| formula | symmetry | system | functional | remark | result |
|---|---|---|---|---|---|
| Al2Lu | #227 | - | RPBE | not checked against measurements | Schottky formation energy per f.u. (isolated vacancies) 4.63 eV; energy to form two complementary antisites, unbound and far apart 2.91 eV; E_f(V_Al + Al_i) at infinite separation 5.21 eV; E_f(V_Lu + Lu_i) at infinite separation 7.75 eV |
| tetragonal ZrO2 in P42/nmc with Mo at 6.25% of the cation sites and cation vacancies at 3.12% of the cation sites for charge neutrality | - | relaxed lattice parameters and positions (zero stress), one Zr29Mo2O64 SQS, no configurational averaging | HSE06 on r²SCAN+rVV10 geometries | not checked against measurements | energy of the highest filled state with respect to the polar Pca2_1 phase's, with the anions as the alignment reference -0.13 eV; E_CBM − E_CBM(polar Pca21 phase), aligned at the anions 0.15 eV |
| fcc Cs | - | - | RPBE | - | a-axis length 8.085 Å |
| the reaction SiClI2* → SiClI* + I* on Si-terminated IrSi(011) (axes b < a < c) | - | - | harmonic transition-state theory on rev-vdW-DF2 | this method missed its lab check on barriers | lg(k_fwd/s⁻¹) at 200 °C 12.4; lg(k_fwd/s⁻¹) at 300 °C 12.5; lg(k_fwd/s⁻¹) at 400 °C 12.5; base-10 logarithm of the per-site reverse rate constant in s⁻¹ at 300 °C and unit coverages 6.2 |
| polar orthorhombic (Pca2_1) HfO2, Al on 6.25% of cation sites, Ti on 3.12% of cation sites, compensating O vacancies on 1.56% of O sites | - | no applied stress, one quasirandom Hf29Al2TiO63 supercell, single-domain homogeneous reversal by way of the T phase (P4_2/nmc) | HSE06 on r²SCAN+rVV10 geometries | the tetragonal structure is distorted | calculated E_gap (at the transition state) 4.80 eV |
| zincblende ZnS(110) surface with one H2S adsorbed per surface Zn atom and 1/3 of the molecules dissociated to SH + H | - | band of the torsion of SH bonded to Zn (mixed with the bend of SH bonded to three Zn; the higher in wavenumber of 2 such; one mode per cell), slab model with a cell area of 1.2 nm² | r²SCAN+rVV10 | - | harmonic vibrational wavenumber ν̃ 468 cm^-1; harmonic vibrational frequency upon H-to-D isotopic substitution 340 cm^-1 |
| adsorbate-free CoSi2(111) cut to expose an intact Si-Co-Si sandwich layer | - | O atom (in C5MoO5; bonded to C; one of 5 alike) of reacted Mo(CO)6 (split into C5MoO5 (on Co and Si) and CO (on Co)), coverage 0.91 × 10¹⁴ cm⁻² | r²SCAN ΔSCF on r²SCAN+rVV10 geometries | not checked against measurements; other products may be lower | initial-state part of the O 1s shift (relative to O bonded to C in gaseous hexacarbonylmolybdenum, after adding the adsorbate-free surface's work function) 0.12 eV |
| coherent epitaxial Cu film on Au(111) | - | - | RPBE | the same calculation in r2SCAN+rVV10 missed its lab check on wetting | film growth energy per atom for ML 1 with unstrained bulk metal as the reference (negative sign = wetting) 0.42 eV; energy change per atom on transferring metal from its unstrained bulk to monolayer 2 0.13 eV; energy change per atom on transferring metal from its unstrained bulk to monolayer 3 0.19 eV; change in surface free energy from the first ML at 0 K, with the metal chemical potential set to the bulk metal 0.88 J/m^2; cohesive energy per atom of the first monolayer on the substrate, including film–substrate bonding, vs. free atoms (positive = bound) 2.62 eV; overlayer-to-subsurface energy difference per atom, E_sub − E_surf, for the first ML capped by one substrate layer -0.49 eV |
| (101) surface of α-cristobalite SiO2 with a single-silanol density of 4.9 nm⁻² | - | adsorbed product of the step O-SiMe2(NMe2)* + HCOOH → O-SiMe2(O2CH)* + HNMe2 (earlier: SiMe2(NMe2)2 binds at O-H and loses NMe2 as HNMe2), coverage 0.61 × 10¹⁴ cm⁻² | r²SCAN on r²SCAN+rVV10 geometries | the product may have lower forms | ΔE_vac (adsorbate-covered minus adsorbate-free surface) -0.60 eV |
| theta-NTa | - | Ru on the Ta site (Ru_{Ta}) | r2SCAN meta-GGA | not checked against measurements | P_min, lowest principal value of the elastic dipole tensor P_ij (P > 0 for expansion) -6.8 eV; median of the three elastic dipole tensor eigenvalues (positive when the crystal tends to expand) -2.1 eV; largest principal value of the elastic dipole tensor (positive for lattice expansion) 5.4 eV |
| Al/Mo co-substituted anatase TiO2 with 2 Al and 1 Mo on the Ti sublattice per 16 f.u. | - | lowest-energy configuration found, relaxed to zero stress, space group P-4m2, parent anatase axes with a ≤ b | PBEsol on r²SCAN+rVV10 geometries | not checked against measurements | site-averaged aa component of the Mo Born effective charge tensor 6.68 e; mean molybdenum dynamical effective charge along the b axis 6.68 e; mean Born effective charge Z*_cc of Mo 7.55 e; site-averaged aa component of the O Born effective charge tensor -3.04 e; mean oxygen dynamical effective charge along the b axis -3.04 e; mean Born effective charge Z*_cc of O -2.69 e |
| GaInO4Zn | #10 | Li on the Zn site (Li_{Zn}), cation-ordered structure, total magnetic moment 2 μB for q = +1 and 1 μB for q = 0 | DD-r²SCAN | - | mass-weighted structural difference ΔQ = (Σ m_i ΔR_i²)^½ between charge states +1 and 0 2.96 amu^½ Å; peak atomic displacement for the +1/0 charge-state pair 0.17 Å |
| the aqueous cleavage of the Y-O bond of Y(OH)2(H2O)-OY(OH)2(H2O) (a cluster model of Y2O3) by H2O2 (keeping its O-O bond) | - | 3 further explicit waters, etchant at 1 mol/L, a path on which the metal first binds the new group | ωB97M-V/SMD//B3LYP-D4 | this method missed its lab check; the change with temperature is unreliable; the metal has fewer neighbors than in many solids, so may react far more easily than its film; the metal may hold too few waters; ωB97M-V's barriers on metals are below measured ones; forms with a further bridge, which can be much lower, were left out | Gibbs energy of activation at 80 °C taken as the largest increase from the reactants or any preceding minimum 53.3 kJ/mol; log10 of the pseudo-first-order Eyring rate constant per bond in s⁻¹ at 80 °C and 1 mol/L etchant 5.0 |
| elementary step *SiH2F → *SiHF + *H on tetragonal-phase MoSi2(110) with mixed Mo/Si termination | - | - | optB88-vdW//rev-vdW-DF2 | the same calculation in rev-vdW-DF2 missed its lab check | E_TS − E_IS, with the adsorbed reactant as initial state 0.36 eV |
| bare RuAl(110) surface | - | surface Ru atom (bonded to 6 Al and 4 Ru, and to F of the adsorbate; level with the adsorbate-free surface's top heavy atom) beside adsorbed atomic F, coverage 1.00 × 10¹⁴ cm⁻² | r²SCAN+rVV10 | - | smallest bond length d(Ru–Al) 2.51 Å; max. Ru-Al bond distance 2.76 Å; shortest Ru–Ru bond 2.84 Å; length of the longest ruthenium–ruthenium bond 3.04 Å; substrate–adsorbate bond distance d(Ru–F) 2.41 Å |
| aqueous Si-O scission with HF2⁻ as the etching species (Si(OH)3-OSi(OH)3 cluster for SiO2) | - | 1 further explicit water, etchant at 1 mol/L, associative path | LC-ωPBE-D3(BJ)/SMD//B3LYP-D4 | this method missed its lab check; the change with temperature is unreliable; with so few waters the separated reactants lie too high, so the etchant seems too reactive | log10 of the pseudo-first-order Eyring rate constant per bond in s⁻¹ at 80 °C and 1 mol/L etchant 5.8 |
| monoclinic HfO2 | - | La–H defect pair (La_{Hf}–H_{i}), M_tot = 1 μ_B at q = -1, M_tot = 0 μ_B at q = -2, metastable state at q = -1 | HSE06 hybrid DFT | one charge is never the lowest (negative U) | mass-weighted structural difference ΔQ = (Σ m_i ΔR_i²)^½ between charge states -1 and -2 4.99 amu^½ Å; peak atomic displacement for the -1/-2 charge-state pair 0.59 Å |
| the reaction CCO* → C2* + O* on Mo(321) | - | - | r²SCAN+rVV10//rev-vdW-DF2 | not checked against measurements | ΔE of reaction with adsorbates at infinite separation -1.78 eV |
| vacuum-separated Hf0.5Zr0.5O2 (011) slab containing 8 cation planes and constructed from the non-centrosymmetric orthorhombic structure (space group Pca2_1) | - | polar axis c, Hf and Zr in alternate planes, in-plane lattice relaxed, with areas as cut, with 1 × (OH⁻ added on the positive face and H⁺ added on the negative face) per 37 Å² cell | r²SCAN+rVV10 | not checked against measurements | E_surf (mean of both faces, relative to the crystal and free H2O at 0 K) 1.36 J/m^2; energy with respect to the bulk monoclinic (P21/c) phase and isolated H2O at 0 K 435.3 meV per cation; total energy of the corresponding bulk phase relative to the bulk m-phase (P21/c) 38.7 meV per cation |
| otherwise bare Si(001)-2×1 with one Ga atom in the nearest like top site that isn't bonded to the site | - | reaction H* + H* → H2(g) (recombinative desorption) at neighbouring atoms of two dimers in one row (Si-H and Si-H), 2.36 nm² simulation cell | transition-state theory on rev-vdW-DF2//r²SCAN+rVV10 | r2SCAN+rVV10 missed its lab check on barriers; a bare dimer is flat rather than buckled in some state | log₁₀ of the first-order rate constant for barrier crossing at 400 °C, in s⁻¹ -0.4; log₁₀ of the first-order rate constant for barrier crossing at 600 °C, in s⁻¹ 2.9; log₁₀ of the first-order rate constant for barrier crossing at 800 °C, in s⁻¹ 5.0; log₁₀ of the first-order rate constant for barrier crossing at 1000 °C, in s⁻¹ 6.5 |
| initially clean buckled-dimer Si(100)-p(2×2) with 13.5 F atoms added per nm² | - | one impact of a neutral 25 eV Ar atom, incident along the normal, on a line that passes 1.99 Å from F 0.9 Å above the top and 1.23 Å from F 0.2 Å below the top, slab at 0 K | PBEsol on r²SCAN geometries | not checked against measurements; one trajectory, not a mean | lasting change in total energy on going from the undisturbed target and free incident particle to the relaxed target plus any departed particles at rest 3.67 eV |
| amorphous Si4O5N2 | - | one He atom, at one cell's bottleneck, in a ring of 6 Si, 3 N and 3 O atoms, centred 2.04 Å from the nearest atom of the undisturbed glass, closest contact He to O 2.27 Å | r²SCAN+rVV10 | a learned potential made the glass | diffusion jump length λ 4.3 Å; maximum net displacement of a glass atom in the jump over the barrier 0.2 Å; ΔE‡ for that one hop from the shallower to the deeper site (coarser settings) 0.12 eV; saddle-point energy of that single hop relative to its lower-energy endpoint (lower-precision settings) 0.31 eV |
| cerium-doped ZrO2 in the polar Pca2_1 phase, Ce on 6.25% of cation sites | - | (111) film, biaxial strain ε = 0%, one Zr30Ce2O64 quasirandom cell, lowest-lying unconstrained +P to −P path found, 32 f.u. | GGA-PBEsol | not checked against measurements | activation barrier for ferroelectric switching 29.4 meV per formula unit |
| O-vacancy defect near the interface between Al2O3 and Ge(001) | - | Al2O3/Ge(001) interface 1 (upper Ge face), 1.4 Å into the a-Al2O3, site coordinated by 1 Al and 1 Ge | HSE06 hybrid DFT | one site in one model; includes a wider rearrangement of the stack; not converged with the cell's size; a lower structure may be missing; this method missed its lab check | thermodynamic charge-state transition energy (+2/0) from the top of the germanium valence band 0.03 eV; (+2/0) charge transition level below the CBM of Ge 0.64 eV; +2/0 CTL referenced to the VBM of amorphous Al2O3 2.31 eV; separation between the amorphous Al2O3 conduction-band edge and the +2/0 trap level, E_C − E_t 3.13 eV |